Crystal; System; Method; Remark; Result
substitutional N at a top-layer Si site of the Si-terminated IrSi(011) surface; axis convention b < a < c; r²SCAN+rVV10 on rescaled rev-vdW-DF2 geometries; the same calculation in rev-vdW-DF2 missed its lab check on pure metals; "E_subst for N replacing Si, with μ(N) = E(NH3, gas) − (3/2)E(H2, gas) and μ(Si) = E(solid Si) per atom 3.94 eV; energy of the impurity at this site relative to the same kind of site 4.5 Å deep (negative means more stable here) -1.57 eV"
fluorine replacing one silicon atom 4.5 Å beneath the tetragonal MoSi2(110) surface terminated by molybdenum and silicon; -; r²SCAN+rVV10 on rescaled rev-vdW-DF2 geometries; the same calculation in rev-vdW-DF2 missed its lab check on pure metals; ΔE for host + HF(g) → host with F replacing one Si + ½ H2(g) + Si(s) 3.46 eV
CoAl(110) slab with one Br atom substituted at the Co site 4.1 Å below its Al/Co-terminated surface; -; RPBE on rescaled rev-vdW-DF2 geometries; the same calculation in rev-vdW-DF2 missed its lab check on pure metals; ΔE_sub for μ(Br) = E(HBr gas) − ½ E(H2 gas) and μ(Co) = E(FM solid Co) 5.96 eV
Br substituting for one W atom at a depth of 2.2 Å in W(110); -; r²SCAN+rVV10 on rescaled rev-vdW-DF2 geometries; the same calculation in rev-vdW-DF2 missed its lab check on pure metals; "ΔE for host + HBr(g) → host with Br replacing one W + ½ H2(g) + W(s) 5.43 eV; energy of the impurity at this site relative to the same kind of site 4.4 Å deep (negative means more stable here) -0.04 eV"
Sn in place of one Mo atom 1.4 Å below the Mo(100) surface; -; rev-vdW-DF2; this method missed its lab check on pure metals; "impurity formation energy E_form for Sn in place of Mo, relative to the elemental solids α-Sn and Mo 0.45 eV; energy of the impurity at this site relative to the same kind of site 4.6 Å deep (negative means more stable here) -0.60 eV"
Ag substituting for one Ru atom at a depth of 0.7 Å in Ru(10-10); -; RPBE on rescaled rev-vdW-DF2 geometries; the same calculation in rev-vdW-DF2 missed its lab check on pure metals; "Ag_Ru defect formation energy with chemical potentials from solid Ag and solid Ru 0.83 eV; energy of the impurity at this site relative to the same kind of site 4.6 Å deep (negative means more stable here) -0.96 eV"
Pt in place of one Si atom 0.5 Å below the Si/Ti-terminated C54-TiSi2(131) surface; axes a < b < c; r²SCAN+rVV10 on rescaled rev-vdW-DF2 geometries; the same calculation in rev-vdW-DF2 missed its lab check on pure metals; "Pt_Si defect formation energy with chemical potentials from solid Pt and solid Si -0.49 eV; energy of the impurity at this site relative to the same kind of site 4.6 Å deep (negative means more stable here) -1.30 eV"
S in place of one Si atom 3.2 Å below the Si-terminated Mo3Si(110) surface; -; r²SCAN+rVV10 on rescaled rev-vdW-DF2 geometries; the same calculation in rev-vdW-DF2 missed its lab check on pure metals; substitutional formation energy E_f (μ_S from gaseous H2S minus H2, μ_Si from bulk solid Si) 2.45 eV
substitutional Pt on the W site in amorphous W2N; unweighted average over sites; r²SCAN; "not checked against measurements; a learned potential made the glass"; E_sub (vs. bulk Pt and bulk W) -0.55 eV
C in place of one Ta atom 0.8 Å below the Si-terminated TaSi2(10-12) surface; C relaxes off the site; BEEF-vdW on rescaled rev-vdW-DF2 geometries; "the same calculation in rev-vdW-DF2 missed its lab check on pure metals; metastable, as a structure with a displaced host atom lies over 1 eV lower"; energy cost of replacing one tantalum atom by carbon, relative to gaseous CH4 less 2 H2 and to solid tantalum 5.08 eV
substitutional Ge on the Ru site in amorphous Ru50Ta50; unweighted average over sites; r²SCAN; "not checked against measurements; a learned potential made the glass; only 2 sites gave a value"; E_sub (vs. bulk Ge and bulk Ru) -0.36 eV
platinum incorporated at one Si lattice site 0.4 Å beneath the NbSi2(10-12) surface (Si-terminated); -; BEEF-vdW on rescaled rev-vdW-DF2 geometries; the same calculation in rev-vdW-DF2 missed its lab check on pure metals; "Pt_Si defect formation energy with chemical potentials from solid Pt and solid Si 0.30 eV; energy of the impurity at this site relative to the same kind of site 4.1 Å deep (negative means more stable here) -0.92 eV"
Si substituting for one Co atom at a depth of 0.1 Å in Co/Si-terminated CoSi(100); -; BEEF-vdW on rescaled rev-vdW-DF2 geometries; "the same calculation in rev-vdW-DF2 missed its lab check on pure metals; the clean slab may be magnetic; run without spin, though it may be magnetic"; reaction energy for substituting Si for Co, consuming solid Si and forming ferromagnetic solid Co 0.58 eV
boron incorporated at one Sc lattice site 4.8 Å beneath the ScSi(010) surface (Sc-terminated); axes c < a < b, B relaxes off the site; rev-vdW-DF2; "this method missed its lab check on pure metals; run without spin, though it may be magnetic"; E_subst for B replacing Sc, with μ(B) = E(BH3, gas) − (3/2)E(H2, gas) and μ(Sc) = E(solid Sc) per atom 2.96 eV
single Pt-for-Ni substitution (site depth 4.4 Å) in Ni-terminated δ-Ni2Si(100); axis convention b < a < c; RPBE on rescaled rev-vdW-DF2 geometries; "the same calculation in rev-vdW-DF2 missed its lab check on pure metals; the clean slab may be magnetic"; reaction energy for substituting Pt for Ni, consuming solid Pt and forming ferromagnetic solid Ni -0.06 eV
phosphorus incorporated at one Al lattice site 5.8 Å beneath the RuAl(100) surface (Al-terminated); -; RPBE on rescaled rev-vdW-DF2 geometries; the same calculation in rev-vdW-DF2 missed its lab check on pure metals; E_subst for P replacing Al, with μ(P) = E(PH3, gas) − (3/2)E(H2, gas) and μ(Al) = E(solid Al) per atom 0.09 eV
one sulfur atom incorporated in MnP-type RhSi at the silicon lattice site 4.2 Å below the (011) surface terminated by silicon; axis convention b < a < c; r²SCAN+rVV10 on rescaled rev-vdW-DF2 geometries; "the same calculation in rev-vdW-DF2 missed its lab check on pure metals; run without spin, though it may be magnetic"; substitutional formation energy E_f (μ_S from gaseous H2S minus H2, μ_Si from bulk solid Si) 1.24 eV
Ir substituting for one Cu atom at a depth of 2.1 Å in Cu(111); -; r²SCAN+rVV10 on rescaled rev-vdW-DF2 geometries; the same calculation in rev-vdW-DF2 missed its lab check on pure metals; "Ir_Cu defect formation energy with chemical potentials from solid Ir and solid Cu 0.40 eV; energy of the impurity at this site relative to the same kind of site 4.1 Å deep (negative means more stable here) 0.23 eV"
C in place of one Si atom in the top plane of the Co/Si-terminated CoSi2(110) surface; C relaxes off the site; BEEF-vdW on rescaled rev-vdW-DF2 geometries; the same calculation in rev-vdW-DF2 missed its lab check on pure metals; "energy cost of replacing one silicon atom by carbon, relative to gaseous CH4 less 2 H2 and to solid silicon 3.43 eV; energy of the impurity at this site relative to the same kind of site 3.8 Å deep (negative means more stable here) -0.39 eV"
substitutional Cu at a lattice site 2.2 Å below the stepped Ir(211) surface; -; r²SCAN+rVV10 on rescaled rev-vdW-DF2 geometries; the same calculation in rev-vdW-DF2 missed its lab check on pure metals; "Cu_Ir defect formation energy with chemical potentials from solid Cu and solid Ir 0.02 eV; energy of the impurity at this site relative to the same kind of site 4.6 Å deep (negative means more stable here) -0.51 eV"
substitutional V on the Ti site in amorphous TiN; unweighted average over sites; PBEsol on r²SCAN geometries; "not checked against measurements; a learned potential made the glass"; E_sub (vs. bulk V and bulk Ti) 1.22 eV
H substituting for one Rh atom at a depth of 4.3 Å in Rh(111); H sits at the side of the vacancy, whose formation is included; r²SCAN+rVV10 on rescaled rev-vdW-DF2 geometries; "the same calculation in rev-vdW-DF2 missed its lab check on pure metals; the slab may have a lower magnetic state"; substitution energy (H taken from gaseous ½ H2, Rh returned to solid Rh) 1.92 eV
NiAl(110) slab with one Zr atom substituted at the Ni site 2.1 Å below its Al/Ni-terminated surface; -; RPBE on rescaled rev-vdW-DF2 geometries; the same calculation in rev-vdW-DF2 missed its lab check on pure metals; "reaction energy for substituting Zr for Ni, consuming solid Zr and forming ferromagnetic solid Ni 1.91 eV; energy of the impurity at this site relative to the same kind of site 4.2 Å deep (negative means more stable here) -0.42 eV"
single substitutional Cu impurity in the surface plane of Pd(111); -; r²SCAN+rVV10 on rescaled rev-vdW-DF2 geometries; the same calculation in rev-vdW-DF2 missed its lab check on pure metals; "Cu_Pd defect formation energy with chemical potentials from solid Cu and solid Pd -0.15 eV; energy of the impurity at this site relative to the same kind of site 4.5 Å deep (negative means more stable here) 0.12 eV"
Br in place of one Si atom 4.2 Å below the Ru/Si-terminated CsCl-type RuSi(110) surface; -; r²SCAN+rVV10 on rescaled rev-vdW-DF2 geometries; the same calculation in rev-vdW-DF2 missed its lab check on pure metals; ΔE for host + HBr(g) → host with Br replacing one Si + ½ H2(g) + Si(s) 5.55 eV
S_W in WSi2(112) (tetragonal, Si-terminated, site depth 1.2 Å); sulfur relaxes away from the ideal site; RPBE on rescaled rev-vdW-DF2 geometries; "the same calculation in rev-vdW-DF2 missed its lab check on pure metals; metastable, as the impurity lies over 1 eV lower away from the site"; "substitutional formation energy E_f (μ_S from gaseous H2S minus H2, μ_W from bulk solid W) 2.69 eV; energy of the impurity at this site relative to the same kind of site 5.1 Å deep (negative means more stable here) -1.92 eV"
O in place of one Si atom 0.3 Å below the Ni/Si-terminated NiSi(111) surface; axes b < a < c, O relaxes off the site; RPBE on rescaled rev-vdW-DF2 geometries; the same calculation in rev-vdW-DF2 missed its lab check on pure metals; substitutional formation energy E_f (μ_O from gaseous H2O minus H2, μ_Si from bulk solid Si) 0.45 eV
substitutional Ta on the Ti site in amorphous Ti42C17N41; unweighted average over sites; RPBE on r²SCAN geometries; "not checked against measurements; a learned potential made the glass"; E_sub (vs. bulk Ta and bulk Ti) 0.82 eV
RhAl(110) slab with one N atom substituted at the Rh site 2.3 Å below its Al/Rh-terminated surface; nitrogen relaxes away from the ideal site; RPBE on rescaled rev-vdW-DF2 geometries; "the same calculation in rev-vdW-DF2 missed its lab check on pure metals; metastable, as the impurity lies lower away from the site"; "E_subst for N replacing Rh, with μ(N) = E(NH3, gas) − (3/2)E(H2, gas) and μ(Rh) = E(solid Rh) per atom 4.02 eV; energy of the impurity at this site relative to the same kind of site 4.3 Å deep (negative means more stable here) -0.43 eV"
substitutional Cu on the Ru site in amorphous Ru37Ta37N26; unweighted average over sites; PBEsol on r²SCAN geometries; "not checked against measurements; a learned potential made the glass; only 2 sites gave a value"; E_sub (vs. bulk Cu and bulk Ru) 0.67 eV
O substituting for one Ti atom at a depth of 2.2 Å in Ti(0001); oxygen relaxes away from the ideal site; rev-vdW-DF2; "this method missed its lab check on pure metals; magnetic, but relaxed without spin; a whole plane shifted sideways, so it may depend on the slab's size; metastable, as a structure with a displaced host atom lies over 1 eV lower"; "substitutional formation energy E_f (μ_O from gaseous H2O minus H2, μ_Ti from bulk solid Ti) -1.36 eV; energy of the impurity at this site relative to the same kind of site 4.5 Å deep (negative means more stable here) 0.07 eV"
single Al-for-Zr substitution 4.6 Å under the terminating Si plane of ZrSi2(021); axes c < a < b; RPBE on rescaled rev-vdW-DF2 geometries; "the same calculation in rev-vdW-DF2 missed its lab check on pure metals; metastable, as a structure with a displaced host atom lies lower"; Al_Zr defect formation energy with chemical potentials from solid Al and solid Zr 3.72 eV